F4Si (C2/c, no. 15) by vdW-DF-C09 → theoretical Eg (direct) 7.499 eV
Mg4SSe2Te (I-42m, no. 121) by PBEsol+D3(BJ) → theoretical Eg (direct) 2.357 eV